Task: estimate the PBEsol result for the (101) surface of Ag2 In2 Sn1 in P4/mbm, no. 127 (9.1 Å thick layer).
Answer: work function 4.08 eV

Q: What does PBEsol give for the (110) surface of TaW2Mo in Fm-3m (9.0 Å film)?
A: The work function is 4.76 eV.

Task: estimate the r2SCAN result for the (100) surface of Bi1 In10 Sn4 in I4/m, no. 87 (11.2 Å thick layer).
Answer: work function 4.15 eV

Task: estimate the r2SCAN result for the (10-10) surface of Ca1 Ni2 in P6_3/mmc, no. 194 (4.3 Å thick layer) (remark: doubtful).
Answer: work function 2.61 eV

Q: What does r²SCAN+rVV10 give for the (100) surface of Ni5 Ru4 V4 in I4/m, no. 87 (9.2 Å thick layer)?
A: The density of states within about 0.2 eV of the Fermi level is 0.840 states/eV per atom.

Task: estimate the SOGGA result for a manganese dopant on a copper site (Mn_{Cu}) (next to 10 Cu and 2 Ni) in Cu8 Ni1 in I4/mmm, no. 139 (1 of 24 replaced) (remark: doubtful: it includes the strain energy of another functional's geometry).
Answer: substitution energy 0.34 eV

Task: estimate the PBEsol result for Rh1 Ru3 in P-6m2, no. 187.
Answer: density of states within about 0.4 eV of the Fermi level 0.923 states/eV per atom, shear modulus (Hill average) 189.2 GPa, Young's modulus (Hill average) 477.5 GPa, elastic constant C11 597.9 GPa, elastic constant C12 198.0 GPa and elastic constant C13 190.4 GPa

Q: What does r2SCAN give for the (311) surface of Ca1 F2 in Fm-3m, no. 225 (8.2 Å thick layer)?
A: The electron affinity is 1.05 eV.

Q: What does r²SCAN+D3(BJ)+SOC give for the (001) surface of Al1 La3 Mg1 in Cmcm, no. 63 (10.9 Å thick layer)?
A: The surface energy is 0.93 J/m².

Task: estimate the r2SCAN result for Hg2 Mg1 Te4 Zn1 in R3m, no. 160.
Answer: volume 33.3 Å³ per atom

Q: What does PBEsol give for Fe1 Mn1 in R-3m, no. 166 (remark: doubtful: the cells may be in different spin or electronic states, so their differences needn't come from the stated change)?
A: The density of states within about 0.2 eV of the Fermi level is 1.588 states/eV per atom, the spin polarisation near the Fermi level is 6.88 % and the largest spin moment on one atom is 0.227 μB.

Q: What does HSE06 give for the (010) surface of Cu1 La8 Sn2 in P-1, no. 2 (19.3 Å thick layer) (remark: doubtful: it includes the strain energy of another functional's geometry)?
A: The surface energy is 0.89 J/m².

Task: estimate the r2SCAN result for a silicon dopant on an arsenic site (Si_{As}) in Al2 As1 P1 in P-6m2, no. 187 (1 of 9 replaced).
Answer: substitution energy 1.64 eV

Q: What does HSE06 give for a neutral vacant copper site (Va_{Cu}) in Cu2 Ni1 Pt1 in I4/mmm, no. 139 (relative to the pure elements, supercell of 32 atoms) (remark: doubtful: it includes the strain energy of another functional's geometry)?
A: The defect formation energy is -2.47 eV.

Task: estimate the PBEsol result for a neutral copper-on-silver antisite defect (Cu_{Ag}) in Ag1 Cu2 Mg1 in I-4m2, no. 119 (32 atoms per supercell).
Answer: density of states within about 0.4 eV of the Fermi level 0.299 states/eV per atom

Q: What does r2SCAN give for a tungsten dopant on a hafnium site (W_{Hf}) (site 3 of 3) in C1 Hf6 N6 V1 in I4/mmm, no. 139 (doped with 16.7% tungsten)?
A: The density of states within about 0.4 eV of the Fermi level is 0.419 states/eV per atom.